Calculated properties

gaseous TaMeCl, name: chloro(methyl)tantalum | G0W0@ωB97X-D3(BJ)//ωB97X-D3(BJ) (remark: not checked against measurements; a ground state's spin is unsure) | binding energy of the occupied level numbered 1 from the HOMO, degenerate sets counted once: 7.3 eV | binding energy of the occupied level numbered 2 from the HOMO, degenerate sets counted once: 8.4 eV | binding energy of the occupied level numbered 3 from the HOMO, degenerate sets counted once: 10.4 eV | binding energy of the occupied level numbered 4 from the HOMO, degenerate sets counted once: 12.0 eV | binding energy of the occupied level numbered 5 from the HOMO, degenerate sets counted once: 13.1 eV | binding energy of the occupied level numbered 6 from the HOMO, degenerate sets counted once: 14.2 eV
gaseous Fe(CO)4(NH3), name: amminetetracarbonyliron | G0W0@ωB97X-D3(BJ)//ωB97X-D3(BJ) (remark: not checked against measurements) | binding energy of the occupied level numbered 1 from the HOMO, degenerate sets counted once: 7.4 eV | binding energy of the occupied level numbered 2 from the HOMO, degenerate sets counted once: 8.6 eV | binding energy of the occupied level numbered 3 from the HOMO, degenerate sets counted once: 13.3 eV | binding energy of the occupied level numbered 4 from the HOMO, degenerate sets counted once: 14.0 eV | binding energy of the occupied level numbered 5 from the HOMO, degenerate sets counted once: 14.1 eV | binding energy of the occupied level numbered 6 from the HOMO, degenerate sets counted once: 15.1 eV
gaseous MnCl(CO)4, name: tetracarbonylchloromanganese | G0W0@ωB97X-D3(BJ)//ωB97X-D3(BJ) (remark: not checked against measurements) | binding energy of the occupied level numbered 1 from the HOMO, degenerate sets counted once: 9.0 eV | binding energy of the occupied level numbered 2 from the HOMO, degenerate sets counted once: 9.1 eV | binding energy of the occupied level numbered 3 from the HOMO, degenerate sets counted once: 9.2 eV | binding energy of the occupied level numbered 4 from the HOMO, degenerate sets counted once: 10.9 eV | binding energy of the occupied level numbered 5 from the HOMO, degenerate sets counted once: 11.0 eV | binding energy of the occupied level numbered 6 from the HOMO, degenerate sets counted once: 11.8 eV
gaseous PbMe4, name: tetramethyllead | G0W0@ωB97X-D3(BJ)//ωB97X-D3(BJ) | binding energy of the occupied level numbered 1 from the HOMO, degenerate sets counted once: 9.6 eV
gaseous Ru(acac)(CO), name: (acetylacetonato)(carbonyl)ruthenium | G0W0@ωB97X-D3(BJ)//ωB97X-D3(BJ) (remark: not checked against measurements) | binding energy of the occupied level numbered 1 from the HOMO, degenerate sets counted once: 7.6 eV | binding energy of the occupied level numbered 2 from the HOMO, degenerate sets counted once: 8.0 eV | binding energy of the occupied level numbered 3 from the HOMO, degenerate sets counted once: 8.1 eV | binding energy of the occupied level numbered 4 from the HOMO, degenerate sets counted once: 8.3 eV | binding energy of the occupied level numbered 5 from the HOMO, degenerate sets counted once: 8.6 eV | binding energy of the occupied level numbered 6 from the HOMO, degenerate sets counted once: 9.2 eV
gaseous InH3, name: indium trihydride | G0W0@ωB97X-D3(BJ)//ωB97X-D3(BJ) | binding energy of the occupied level numbered 1 from the HOMO, degenerate sets counted once: 10.8 eV
gaseous PdOF, name: fluorooxopalladium | G0W0@ωB97X-D3(BJ)//ωB97X-D3(BJ) (remark: not checked against measurements) | binding energy of the occupied level numbered 1 from the HOMO, degenerate sets counted once: 11.2 eV | binding energy of the occupied level numbered 2 from the HOMO, degenerate sets counted once: 11.8 eV | binding energy of the occupied level numbered 3 from the HOMO, degenerate sets counted once: 12.3 eV | binding energy of the occupied level numbered 4 from the HOMO, degenerate sets counted once: 12.4 eV | binding energy of the occupied level numbered 5 from the HOMO, degenerate sets counted once: 12.9 eV | binding energy of the occupied level numbered 6 from the HOMO, degenerate sets counted once: 13.6 eV
gaseous OPh, name: phenoxyl radical | G0W0@ωB97X-D3(BJ)//ωB97X-D3(BJ) (remark: not checked against measurements) | binding energy of the occupied level numbered 1 from the HOMO, degenerate sets counted once: 8.8 eV | binding energy of the occupied level numbered 2 from the HOMO, degenerate sets counted once: 9.8 eV | binding energy of the occupied level numbered 3 from the HOMO, degenerate sets counted once: 10.0 eV | binding energy of the occupied level numbered 4 from the HOMO, degenerate sets counted once: 10.2 eV | binding energy of the occupied level numbered 5 from the HOMO, degenerate sets counted once: 10.4 eV | binding energy of the occupied level numbered 6 from the HOMO, degenerate sets counted once: 11.4 eV
gaseous Fe(C2Me2)(CO)4, name: (2-butyne)tetracarbonyliron | G0W0@ωB97X-D3(BJ)//ωB97X-D3(BJ) (remark: not checked against measurements) | binding energy of the occupied level numbered 1 from the HOMO, degenerate sets counted once: 7.8 eV | binding energy of the occupied level numbered 2 from the HOMO, degenerate sets counted once: 8.0 eV | binding energy of the occupied level numbered 3 from the HOMO, degenerate sets counted once: 8.3 eV | binding energy of the occupied level numbered 4 from the HOMO, degenerate sets counted once: 9.0 eV | binding energy of the occupied level numbered 5 from the HOMO, degenerate sets counted once: 10.0 eV | binding energy of the occupied level numbered 6 from the HOMO, degenerate sets counted once: 10.4 eV
gaseous In(OSiH3), name: (siloxo)indium | G0W0@ωB97X-D3(BJ)//ωB97X-D3(BJ) | binding energy of the occupied level numbered 1 from the HOMO, degenerate sets counted once: 9.8 eV
gaseous TeH, name: tellurium monohydride | G0W0@ωB97X-D3(BJ)//ωB97X-D3(BJ) (remark: not checked against measurements) | binding energy of the occupied level numbered 1 from the HOMO, degenerate sets counted once: 8.6 eV | binding energy of the occupied level numbered 2 from the HOMO, degenerate sets counted once: 9.0 eV | binding energy of the occupied level numbered 3 from the HOMO, degenerate sets counted once: 10.1 eV | binding energy of the occupied level numbered 4 from the HOMO, degenerate sets counted once: 12.4 eV | binding energy of the occupied level numbered 5 from the HOMO, degenerate sets counted once: 12.8 eV | binding energy of the occupied level numbered 6 from the HOMO, degenerate sets counted once: 19.2 eV